{"compound": "Mg2PdCd2", "space_group": "No. 139", "system": "(001) face", "method": "r2SCAN meta-GGA", "workfunction [eV]": 3.4}